Calculated properties

LiCeClF4 in C2/m / r2SCAN / energy above the convex hull: 6 meV/atom / E_coh per atom: 4.93 eV/atom / density: 3.57 g/cm^3
SrRu4B4 in P42/n / r2SCAN / EFG tensor eigenvalue Vzz for Sr: 7.83 ×10²¹ V/m² / quadrupole asymmetry parameter for strontium: 0.00 / modulus of the strontium nuclear quadrupole coupling e²Qq/h: 57.8 MHz / highest ν_NQR(Sr): 9.63 MHz / EFG tensor eigenvalue Vzz for Ru: 9.56 ×10²¹ V/m² / quadrupole asymmetry parameter for ruthenium: 0.44
W2Fe21P6 in Fm-3m / r2SCAN / formation energy per atom: -0.14 eV/atom
La4GaSi3 in Pmm2 / r2SCAN / logarithmic derivative of the magnetic moment with respect to volume: 0.41 / bulk modulus B: 64.2 GPa